First-principles data

At the PET-OMAD-S+D3(BJ) (machine-learned potential) level, ordered In<sub>0.2</sub>Ga<sub>0.8</sub>P<sub>0.2</sub>As<sub>0.8</sub> in R3m shows a formation energy from the elements of -0.23 eV atom⁻¹.
According to PET-MAD-S 1.6 (machine-learned potential), Nb<sub>3</sub>C<sub>2</sub> in C2/m has a formation energy from the elements of -0.69 eV atom⁻¹.